Computed values

HSE predicts that Co substituting for Au in beta-Ti3Au (Pm-3n) (25% Co) has a density of states within about 0.4 eV of the Fermi level of 0.756 states/eV per atom.